Calculated properties

With r2SCAN+rVV10, we obtain for the reaction O-H* + SiMe3(NMe2) → O-SiMe3* + HNMe2 (first ligand exchange) on dried amorphous SiO2, with strained, exposed Si and 1.4 free OH per nm² (lateral cell area of 1.45 nm²) (remark: this method missed its lab check on barriers; a more strongly bound state lies off this path; one patch of a glass that a learned potential made) an activation energy from the adsorbed state of 0.58 eV and a max(Ej − Ei) over all states i and later states j of the reaction path, including the desorbed state of 0.58 eV.